{"compound": "Si(100)-(2×1), with one H on each dimer atom", "system": "band of the symmetric Si-O stretch of O bonded to C and Si (mixed with the Si-C stretch of CH2 bonded to C and Si; one mode per cell) at the reacting site after the step Si-H* + Si(nPr)(OMe)3 → Si-Si(nPr)(OMe)2* + MeOH, 1.2 nm² cell", "method": "r2SCAN+rVV10", "remark": "the product may have lower forms", "harmonic frequency [cm-1]": 764}
{"compound": "amorphous SiO2 with 4.1 OH per nm²", "system": "band of the Si-O stretch of OH bonded to Si (mixed with the bend of OH bonded to Si; the higher in wavenumber of 2 such; one mode per cell) at the reacting site before the step O-H* + O-SiH3* → (O)2SiH2* + H2 (earlier: SiH3(NiPr2) binds at O-H and loses NiPr2 as HNiPr2), 1.5 nm² cell", "method": "PBEsol", "remark": "such values missed their lab check in r2SCAN+rVV10; one small patch, and a learned potential made the glass", "harmonic frequency [cm-1]": 980}
{"compound": "(0001)-oriented α-Al2O3 with a hydroxylated surface (15.3 bridging OH sites/nm²)", "system": "band of the Al-O stretch of OH bonded to two Al (one mode per cell) at the reacting site after the step O-H* + MoCl5 → O-MoCl4* + HCl, 1.4 nm² cell", "method": "PBEsol", "remark": "such values missed their lab check in r2SCAN+rVV10; the product may have lower forms; less sure, as it couples to atoms that were held", "harmonic frequency [cm-1]": 695}
{"compound": "beta-trisilicon tetranitride", "space_group": "P63/m", "system": "(C_{N}–O_{N}) defect complex, charge 0, Cs symmetry, local vibrational mode: the only one, mainly a stretch of Si-C", "method": "RPBE at r2SCAN's lattice", "harmonic vibrational frequency [cm-1]": 1187}
{"compound": "gaseous HN3⁻", "system": "doublet, anion of: hydrazoic acid", "method": "ωB97X-D3(BJ)", "remark": "the ion is at best metastable", "vibrational wavenumber in the harmonic approximation (mode 1 out of 6, lowest first) [cm-1]": 577, "vibrational wavenumber in the harmonic approximation (mode 2 out of 6, lowest first) [cm-1]": 675, "vibrational wavenumber in the harmonic approximation (mode 3 out of 6, lowest first) [cm-1]": 1039, "vibrational wavenumber in the harmonic approximation (mode 4 out of 6, lowest first) [cm-1]": 1398, "vibrational wavenumber in the harmonic approximation (mode 5 out of 6, lowest first) [cm-1]": 1704, "vibrational wavenumber in the harmonic approximation (mode 6 out of 6, lowest first) [cm-1]": 3422}
{"compound": "baddeleyite-type hafnium dioxide", "system": "(C_{O}–C_{O}) defect complex, charge -1, at a 4-fold site of O and a 3-fold site of O, C1 symmetry, local vibrational mode: the only one, mainly a stretch of C-C", "method": "r²SCAN", "remark": "its lab check passed, but had no case like this", "harmonic vibrational frequency [cm-1]": 1074, "harmonic wavenumber for ¹²C → ¹³C isotopic substitution at both C sites of the defect [cm-1]": 1032}
{"compound": "AlN(0001), with OH on three in four of the top Al atoms and H2O on the rest", "system": "band of the wag of OH2 bonded to Al (the higher in wavenumber of 2 such; 2 modes per cell), 1.0 nm² cell", "method": "r2SCAN+rVV10", "remark": "the slab has an unscreened polarization field; noisy force constants", "intensity-weighted mean harmonic frequency [cm-1]": 1065, "harmonic wavenumber after deuteration (H → D) [cm-1]": 793}
{"compound": "4H-carborundum", "system": "B_{i} center, 4H polytype, charge +1, C3v symmetry, local vibrational mode: the highest of 2, mostly of atoms other than the defect's B, 2-fold degenerate, in a phonon gap", "method": "PBEsol at r2SCAN's lattice", "remark": "its lab check passed, but had no case like this", "harmonic vibrational frequency [cm-1]": 696}
{"compound": "hydroxylated monoclinic ZrO2(-111) (bridging OH density 4.5 nm⁻²)", "system": "band of the bend of OH bonded to two Zr (the 2nd highest in wavenumber of 4 such; one mode per cell) at the reacting site after the step O-H* + MoO2Cl2 → O-MoO2Cl* + HCl, 1.3 nm² cell", "method": "r2SCAN+rVV10", "remark": "such values missed their lab check in r2SCAN+rVV10; the product may have lower forms", "harmonic frequency [cm-1]": 785, "harmonic wavenumber after deuteration (H → D) [cm-1]": 580}